- WMo₂ReS₈ (space group P3m1): PBE+D3(BJ) electronic DOS in a window of about ±0.4 eV centered on the Fermi energy 0.254 states/eV per atom, near-EF spin polarization 11.08 %, largest atomic spin magnetic moment 0.246 μ_B
- Mg₃PbS₄ (space group Pm3̄m), in the Mg₃CdS₄ lattice: LAK electronic DOS in a window of about ±0.2 eV centered on the Fermi energy 0.017 states/eV per atom
- ordered AlP₀.₈As₀.₂ (space group Imm2): optB88-vdW (remark: doubtful: it includes the strain energy of another functional's geometry) formation energy from the elements -0.72 eV atom⁻¹
- Mo6IrPt (space group Pm-3): MACE-MPA-0 (machine-learned potential) isotropic aggregate VP 5.516 km/s, vt (polycrystal) 2.383 km/s, θD from the mean sound velocity 321.5 K
- BiNbBr8 (space group C2/m), +0.75% biaxial strain in the (001) plane: HSE06@PBE calculated energy band gap 1.41 eV
- ordered Ge₀.₅Si₀.₅O₂ (space group Cmmm): HSE03 calculated smallest direct gap 4.826 eV
- SnZrO₃ (space group R3m): PBEsol calculated energy band gap 2.66 eV
- ordered W₀.₂₅Mo₀.₇₅S₂ (space group Imm2): PET-OMat-S+D3(BJ) (machine-learned potential) (remark: without LO-TO splitting) maximum zone-center phonon frequency (no LO-TO splitting) 460 1/cm
- Ce3Ga (space group Pm-3m): PBE electronic DOS in a window of about ±0.2 eV centered on the Fermi energy 2.958 states/eV per atom, mean Fermi speed 1.196 10⁵ m/s
- SnOS (space group P3m1): rev-vdW-DF2 calculated smallest direct gap 0.211 eV
- half-Heusler TiPtSn, ε_biax = -1.5% in the (001) plane: PBEsol (remark: without LO-TO splitting) maximum zone-center phonon frequency (no LO-TO splitting) 230 1/cm
- ordered Mo₀.₃₇₅W₀.₆₂₅N (space group Cm): PET-OMat-S (machine-learned potential) G_VRH 191.6 GPa, E_VRH 482.1 GPa, isotropic Poisson ratio (VRH) 0.258, isotropic aggregate VP 6.632 km/s, vt (polycrystal) 3.786 km/s, θD from the mean sound velocity 576.7 K